1. ordered Cd0.25Zn0.75S (Cm), (010) facet, 3.9 Å film: r²SCAN γ_surf 0.4 J m-2